Computed values

According to r²SCAN, SrZrO3 in Pnma, No. 62 (sheared by +6.75% between the [010] and [100] axes) has a mean distance to the nearest neighbour of 2.178 Å, a shortest distance from Sr to its first shell of neighbours of 2.510 Å and a longest distance from Sr to its first shell of neighbours of 3.012 Å.

At the HSE level, LuAuO2 in R-3m (remark: doubtful: two programs disagree under PBEsol) shows a mean distance to the nearest neighbour of 2.080 Å, a lattice constant c of 18.18 Å and a mean distance from the Au site to its 2 nearest neighbours of 2.025 Å.

At the rVV10 level, ZrSn2Se6 in R-3, No. 148 (in the unit cell of TiSn2Se6) shows a mean distance to the nearest neighbour of 2.742 Å and a mean distance from the Zr site to its 6 nearest neighbours of 2.732 Å.

At the r²SCAN level, InAlBAs3 in Pmn21, No. 31 (in the unit cell of InAlBP3) shows a mean distance to the nearest neighbour of 2.206 Å and a mean distance from the As site to its first shell of neighbours of 2.236 Å.

At the r²SCAN level, Sn2Si3C4Ge in P3m1 (+1% uniaxial strain along [11-20], other dimensions held) shows a mean distance to the nearest neighbour of 2.028 Å, a shortest distance from Ge to its first shell of neighbours of 2.266 Å and a longest distance from Ge to its first shell of neighbours of 2.370 Å.

At the GGA-PBEsol level, SrNa2SiS3Se in P1, No. 1 (in the unit cell of SrAg2SiS3Se) shows a mean distance to the nearest neighbour of 2.407 Å and a mean distance from the Na site to its 5 nearest neighbours of 2.892 Å.

At the HSE level, GaAsO4 in I-4, No. 82 (in the unit cell of AlAsO4) shows a mean distance to the nearest neighbour of 1.708 Å and a mean distance from the Ga site to its 4 nearest neighbours of 1.829 Å.

At the r²SCAN level, YScIn2N4 in Pmm2, No. 25 (uniaxially strained by -3% along [001], zero transverse strain) shows a mean distance to the nearest neighbour of 2.280 Å, a shortest distance from N to its first shell of neighbours of 2.260 Å and a longest distance from N to its first shell of neighbours of 2.377 Å.